Calculated properties

Formula, Space group, System, Functional, Remark, Net magnetic moment [μB/atom]
AgCoCl3, Cmc21, "sheet, 1 layer", HISS, not the ground state, 0.6
Zn4Pt5Fe(110) slab, #123, 4.0 Å film, r2SCAN+rVV10, -, 0.4